Calculated properties

When Fe$_9$Ca$_4$O$_{17}$ (space group P1) is calculated with r2SCAN+U, the E$_f$ is -2.1 eV/atom.
We ran r2SCAN on Zr2Ni3Al5 (space group R3m) and found that its E$_f$ is -0.6 eV/atom.
We ran r2SCAN+rVV10 on Al$_3$Y$_6$O$_2$ (space group I4/mmm) and found that its E$_f$ is -1.3 eV/atom.
We ran r2SCAN on CoSr$_4$O$_6$ (space group R$\bar{3}$c) and found that its E$_f$ is -2.5 eV/atom.